{"compound": "C5H10N2O5", "space_group": "C2/c", "method": "r²SCAN+SOC", "valence spin splitting [meV]": 0.00, "valence spin splitting coefficient α [eV Å]": 0.00, "conduction spin splitting [meV]": 0.00, "conduction spin splitting coefficient α [eV Å]": 0.00}
{"compound": "Cl", "space_group": "Cmce", "method": "r²SCAN+rVV10", "formation energy [eV/atom]": -0.21}